SOGGA run on orthorhombic In₂ZnBa₅ (Pbam, #55), (010) slab, 14.1 Å thick finished: electronic DOS in a window of about ±0.2 eV centered on the Fermi energy = 0.882 states/eV per atom
r2SCAN run on monoclinic KCrC₄H₄O₁₀ (C2/m, #12), neutral interstitial Cr (Crᵢ), 40 atoms/cell finished: total spin moment per cell = 8 μ_B, largest atomic spin magnetic moment = 3.468 μ_B
BEEF-vdW run on monoclinic Ta₂TiSe₄ (C2/m, #12) finished: calculated Eg = 0.00 eV
r2SCAN run on tetragonal Au₄NiY₅ (P4/mmm, #123), (101) slab, 6.9 Å thick finished: surface energy σ = 1.19 J/m2